{"compound": "Sr2AgGa", "space_group": "P4/mmm", "system": "(110) surface, 13.5 Å film", "method": "DFT-HSE06", "work function Φ [eV]": 2.74}
{"compound": "Cu6Al", "space_group": "R-3m", "system": "(10-11) surface, 11.2 Å film", "method": "DFT-PBEsol", "DOS within ~0.2 eV of EF [states/eV per atom]": 0.341}
{"compound": "In₂Sc₄O", "space_group": "#139", "system": "(001) surface, slab thickness = 7.5 Å", "method": "v2-sregTM", "work function Φ [eV]": 3.71}
{"compound": "GaIn₇Te₂Se₆", "space_group": "#6", "system": "V_In× (site 2 of 7), 32-atom host supercell, chemical potentials taken from the elemental phases", "method": "MACE-MPA-0+D3(BJ) (machine-learned potential)", "formation energy [eV]": 1.92}
{"compound": "CoFeSi", "system": "(010) slab, approximately 7 Å thick", "method": "PBEsol+DMFT", "largest lasting magnetic moment of any d shell in the paramagnetic regime [Bohr magnetons]": 2.109, "largest instantaneous d-shell moment m_inst [Bohr magnetons]": 2.458}
{"compound": "SnAg₂SbTe₄", "space_group": "#10", "system": "V_Sn×, simulation box of 32 atoms", "method": "DFT-PBEsol", "DOS within ~0.4 eV of EF [states/eV per atom]": 0.428}
{"compound": "CrPd3", "space_group": "Fmmm", "system": "neutral Pd vacancy (site 1 of 3), 32-atom cell, Pd-rich", "method": "DFT-HSE06", "remark": "doubtful: it includes the strain energy of another functional's geometry", "formation energy [eV]": 1.38}
{"compound": "In4GaAlN6", "space_group": "P3", "system": "neutral N interstitial, 36-atom cell", "method": "DFT-PBEsol", "M_tot per cell [Bohr magnetons]": 1.074, "maximum local spin moment [Bohr magnetons]": 0.247}
{"compound": "Ba2Ca2SbBiS", "space_group": "I4mm", "system": "Se substituting for S, 1 in 5", "method": "optB88-vdW", "remark": "doubtful: it includes the strain energy of another functional's geometry", "substitutional energy [eV]": 1.03}
{"compound": "Mg₂AsPO₇", "space_group": "#8", "system": "V_O× (site 2 of 5), 55-atom host supercell, chemical potentials taken from the elemental phases", "method": "MACE-MPA-0 (machine-learned potential)", "formation energy [eV]": 3.03}
{"compound": "PbZr₂O₂", "space_group": "#139", "system": "V_Pb×, simulation box of 25 atoms", "method": "r²SCAN+rVV10", "DOS within ~0.4 eV of EF [states/eV per atom]": 0.430}
{"compound": "Ni₂HfSi₂", "space_group": "#139", "system": "Li_Ni, sublattice concentration 1/10", "method": "DFT-PBEsol", "DOS within ~0.4 eV of EF [states/eV per atom]": 0.488}
{"compound": "Cs2SnBr4I2", "space_group": "I4/mmm", "system": "(100) surface, 11.9 Å film", "method": "HSE12", "E_vac − E_VBM [eV]": 7.23}
{"compound": "GaRu₄Nb₃", "space_group": "#166", "system": "V_Nb× (14-fold site), 32-atom host supercell, chemical potentials taken from the elemental phases", "method": "optPBE-vdW", "remark": "doubtful: it includes the strain energy of another functional's geometry", "formation energy [eV]": 0.86}
{"compound": "In2Ga2ZnCuO8", "space_group": "Pm", "method": "TM", "magnetization M [μB/atom]": 0.07}
{"compound": "Al₃RhCa₂", "space_group": "#166", "system": "V_Rh×, simulation box of 24 atoms", "method": "DFT-r2SCAN", "average outward displacement of the defect's nearest neighbors [angstrom]": 0.124, "largest displacement of a host atom [angstrom]": 0.141}